At the B3LYP-D4/C-PCM level, the fourth transition state in the aqueous cleavage of the Si-O bond of Si(OSiH3)F2-OSiH3 (a cluster model of SiO2) by HF2⁻ (4 further explicit waters, etchant at 1 mol/L, associative path; at this point: Si-O breaks) shows a Si-O bond distance (bond to the leaving group) of 2.580 angstrom and an abs(ν_imag) of 67 cm⁻¹.
At the RPBE//rev-vdW-DF2 level, Rh(C2H4)2* dissociation to Rh(C2H4)* and C2H4* on Al–Rh-terminated RhAl(110) with an adlayer of 11.9 Al atoms nm⁻² (A = 1.01 nm²) (remark: this method puts whole depositions too far uphill) shows a reaction energy for separately adsorbed reactants and products of -0.70 eV.
At the r2SCAN with semicore states level, the 24 Ga atoms in amorphous oxide of In and Ga in the atomic ratio 2:1 (pristine, quenched model 5) (remark: such values missed their lab check; a learned potential made the glass) shows a mean absolute ⁷¹Ga quadrupolar coupling constant C_Q over all sites of 19.6 MHz, an average magnitude of C_Q(⁷¹Ga) for the 10 Ga atoms bonded to 4 O of 22.0 MHz and an average magnitude of C_Q(⁷¹Ga) for the 13 Ga atoms bonded to 5 O of 18.4 MHz.
At the HSE06 on r2SCAN+rVV10 geometries level, a coherent, periodic multilayer of rock-salt-type SrO and BaO with layers parallel to (111) (R-3m symmetry, alternating blocks of 2 and 2 cation planes, mechanically free) (remark: not checked against measurements) shows a calculated band gap Eg of 3.8 eV.
According to RPBE//rev-vdW-DF2, the reaction Rh(C2H4)2(Cp)* → Rh(C2H4)(Cp)* + C2H4* on Rh(211) precovered with 11.2 H per nm² (A = 1.78 nm²) (remark: an adsorbate's ring lies on the surface, and has nearly left its metal; an adsorbed state may be short-lived; further bonds break past the saddle; the reactant is unbound in this method, so this means little) has a barrier height from the adsorbed reactant to the transition state of 0.00 eV.
According to transition-state theory on RPBE//r2SCAN+rVV10, the reaction O-Al(iBu)2* + H2O → O-Al(iBu)(OH)* + isobutane (co-reactant's ligand exchange; following O-H* + Al(iBu)3 → O-Al(iBu)2* + isobutane; the grafted Al is bonded to one O and one OH of the surface) on α-cristobalite SiO2(101) surface with 4.9 single silanol groups/nm² (simulation cell of area 1.63 nm²) (remark: r2SCAN+rVV10 missed its lab check on barriers) has a log10 of the first-order rate constant in s⁻¹ for barrier crossing from the adsorbed state at 400 °C of 7.8.
At the r2SCAN+rVV10 on rev-vdW-DF2 geometries level, an ordered monolayer of the phosphonic acid C12H27O3P (R-PO(OH)2 → RPO3H* + H*, R = dodecyl, H* on a surface anion) on clean (10-10) facet of GaN (packing density 3.04 molecules/nm², 1 per supercell) (remark: not checked against measurements; protons moved, so the layer isn't quite the equation's product) shows a grafting energy per molecule from the vapour onto the ungrafted surface (favourable when negative) of -6.44 eV.
At the r2SCAN+rVV10 level, an N atom (in C12H29N3Ta; bonded to 2 C and Ta) of the adsorbed product of the step O-H* + Ta(NtBu)(NEt2)3 → O-Ta(NtBu)(NEt2)2* + HNEt2 on surface-hydroxylated m-HfO2(-111) (2.3 OH_t and 2.3 OH_br per nm²) (adsorbed at an areal density of 0.76/nm²) (remark: the product may have lower forms) shows a shortest N–C bond length of 1.47 angstrom, a longest N-C bond distance of 1.48 angstrom, a N–Ta bond length of 2.02 angstrom and a perpendicular height above the outermost heavy atom of the adsorbate-free substrate of 2.6 angstrom.
According to rev-vdW-DF2, the band of the C-C stretch of CH3 bonded to C (mixed with the C-C stretch of CH bonded to two C; the higher in wavenumber of 2 such; 2 modes per cell) at the reacting site after the step Si-H* + Ir(acac)3 → Si-Ir(acac)2* + Hacac on Si(100)-(2×1), with one H on each dimer atom (1.2 nm² cell) (remark: the product may have lower forms) has an average length of the bonds undergoing the stretching vibration of 1.505 angstrom.
According to r2SCAN+rVV10, a restructured form of adsorbate-free C54-TiSi2(001) after adsorbing 23.0 O per nm² (cell area 1.57 nm²) (remark: a rebuilt layer, which a real surface needn't reach) has a mean net atomic charge (Bader) of added O with 2 Si neighbours of -1.68 e and a mean O-Si bond length for added O bonded to 2 Si of 1.618 angstrom.
According to r2SCAN+rVV10, the etch step (*N)SiCl3 + HCl(g) + H2O(g) → *NH + H2O(g) + SiCl4(g) (HCl breaking the last Si-N back bond, with H2O as the proton's relay; once the site has reacted with 2 HCl) on β-Si3N4(0001) with 6.0 Cl and 6.0 NH per nm² (1.50 nm² cell) (remark: includes the strain of a crowded layer; one edge is a state of the slab's back) has a calculated Eg of the thin slab before reaction, surface states included of 4.61 eV and a calculated Eg (thin slab with surface states, after the step, any gaseous product desorbed) of 4.62 eV.
At the optB88-vdW on rev-vdW-DF2 geometries level, an ordered monolayer of the alcohol C18H38O (R-OH → RO* + ½ H2, R = octadecyl) on clean (110) facet of RuAl (packing density 3.99 molecules/nm², 1 per supercell) (remark: not checked against measurements; r2SCAN+rVV10's magnetism here may be an artefact) shows a grafting energy per molecule from the vapour onto the ungrafted surface (favourable when negative) of -3.20 eV.
According to HSE06, Zn_Hf near the a-HfO2/a-InGaZn4O7 interface (a-HfO2 side, 2.5 Å from interface 1, site with 7 O nearest neighbors) (remark: one site in one model) has a net spin moment of the cell at charge -2 of 0.00 Bohr magnetons, a shortest interatomic distance from the Zn atom to a bonded neighbour, O, charge state -2 of 1.908 angstrom and an IAO charge of the Zn atom, charge state -2 of 1.51 e.
According to HSE06, a substitutional phosphorus impurity at the carbon site adjacent to an oxygen interstitial in 4H-SiC (space group P63mc) (4H polytype, charge 0, spin 1/2, on the quasi-cubic site of C, about C1 symmetry, nucleus: Si with 4 C at 1.91 to 1.93 Å, 3.18 Å from the atom with the most spin) (remark: this charge is never the stable one; probably depends on the cell's size; sensitive to the k-mesh; the isotropic part lacks core polarization) has a ²⁹Si a_iso of -49.4 MHz and a b(²⁹Si) (A∥ = a + 2b) of -0.38 MHz.
According to ωB97M-V/SMD//B3LYP-D4, the second transition state in the aqueous cleavage of the Si-O bond of Si(CH2CH2CF3)(OH)2-OSiH3 (a cluster model of a low-k film or a silane's monolayer) by water (helped by H3PO4) (3 further explicit waters, etchant at 1 mol/L, associative path; at this point: H transfer) has a Wiberg bond order between the central Si and the leaving O of 0.51, an intrinsic atomic orbital partial charge on the central silicon atom of 1.76 e and a partial charge on the leaving oxygen from intrinsic atomic orbital analysis of -0.99 e.
At the HSE06 level, a substitutional chlorine impurity at the oxygen site adjacent to a substitutional fluorine impurity at the oxygen site in monoclinic ZrO2 (space group P21/c) (charge -1, spin 1/2, on the O site with 3 Zr at a mean 2.09 Å and the O site with 3 Zr at a mean 2.09 Å, about C1 symmetry, nucleus: O with 4 Zr at 2.15 to 2.26 Å, 3.81 Å from the atom with the most spin) (remark: this charge is never the stable one) shows a smallest-magnitude principal value of the ¹⁷O hyperfine tensor of 2.31 MHz, an intermediate-magnitude principal value of the ¹⁷O hyperfine tensor of 2.72 MHz, a ¹⁷O principal hyperfine coupling constant (largest in magnitude) of -7.83 MHz and a core contribution to the ¹⁷O Fermi contact term of 2.14 MHz.